Computed values

We ran GGA-PBEsol on a (100)-oriented perovskite NaSbO₃ surface (#62) (11.0 Å thick film) and found that its surface energy is 1.22 J/m².
We ran PET-OMAD-S (machine-learned potential) on a (010)-oriented surface of CoNiGe₂ (cobalt nickel germanide) (#26) (11.9 Å thick film) and found that its surface energy is 2.12 J/m².
We ran LDA on a (11-20)-oriented ordered Ga₀.₂₅Al₀.₇₅P₀.₇₅As₀.₂₅ surface (#160) (9.7 Å thick film) and found that its surface energy is 1.00 J/m².
We ran vdW-DF-cx on the (010) surface of TlGaAlP3 (Imm2) (6.0 Å film) (remark: doubtful: it includes the strain energy of another functional's geometry) and found that its surface energy is 0.90 J/m².
We ran optB88-vdW on a (100)-oriented Ti₂CN surface (#59) (6.0 Å thick film) (remark: doubtful: it includes the strain energy of another functional's geometry) and found that its surface energy is 3.49 J/m².
When a (0001)-oriented surface of InCu₃O₂ (indium copper oxide) (#166) (13.0 Å thick film) is calculated with LDA (remark: doubtful: it includes the strain energy of another functional's geometry), the surface energy is 0.20 J/m².
When a (11-20)-oriented δ-WN surface (10.0 Å thick film) is calculated with LDA (remark: doubtful: it includes the strain energy of another functional's geometry), the surface energy is 2.29 J/m².
We ran LDA on a (100)-oriented surface of CaPd₂As₂ (calcium palladium arsenide) (#139) (8.6 Å thick film) (remark: doubtful: it includes the strain energy of another functional's geometry) and found that its surface energy is 1.00 J/m².
When a (010)-oriented surface of TiAlAs (titanium aluminum arsenide) (#43) (8.9 Å thick film) is calculated with PET-OMat-S (machine-learned potential), the surface energy is 1.35 J/m².
When a (010)-oriented MgSiSb₂ surface (#33) (9.0 Å thick film) is calculated with PBE+D3(BJ), the surface energy is 0.56 J/m².
When a (110)-oriented surface of MoNiSi (molybdenum nickel silicide) (#216) (5.9 Å thick film) is calculated with GGA-PBE, the surface energy is 1.73 J/m².
When a (100)-oriented Bi₂O₂Se surface (#139) (5.8 Å thick film) is calculated with PBE+D3(BJ) (remark: doubtful: it includes the strain energy of another functional's geometry), the surface energy is 1.04 J/m².
We ran rSCAN on a (110)-oriented GeS₂-II surface (9.8 Å thick film) (remark: doubtful: it includes the strain energy of another functional's geometry) and found that its surface energy is 0.58 J/m².
We ran GGA-PBE on a (100)-oriented ordered CoGe₀.₅Si₀.₅ surface (#4) (4.5 Å thick film) and found that its surface energy is 1.41 J/m².
We ran PW91 on the (0001) surface of hexagonal LaCl3 (P63/m) (8.7 Å film) (remark: doubtful: it includes the strain energy of another functional's geometry) and found that its surface energy is 0.28 J/m².
When a (11-20)-oriented PbCdSeTe surface (#160) (6.5 Å thick film) is calculated with LDA (remark: doubtful: it includes the strain energy of another functional's geometry), the surface energy is 0.46 J/m².